{"formula": "diamond cubic Si", "case": "Ge_Si-C_i complex, charge +1, spin 1/2, about Cs symmetry, nucleus: Si with 4 Si at 2.34 to 2.36 Å, 3.31 Å from the atom with the most spin, mean of 2 alike", "xc": "DD-PBE0 on HSE06 geometries", "remark": "sensitive to the k-mesh", "atomic spin population (Voronoi partitioning) [electrons]": 0.037}
{"formula": "3C-SiC", "sg": "F-43m", "case": "vacancy of C, 3C polytype, charge +1, spin 1/2, about Cs symmetry, nucleus: Si with 3 C at 1.86 to 1.90 Å, with the most spin", "xc": "HSE06", "atomic spin population (Voronoi partitioning) [electrons]": 0.164, "site-projected net spin of s character (PAW sphere) [electrons]": 0.015, "spin-up minus spin-down p occupation in the atom's PAW sphere [electrons]": 0.052, "integrated d spin density inside the atomic PAW sphere [electrons]": 0.007}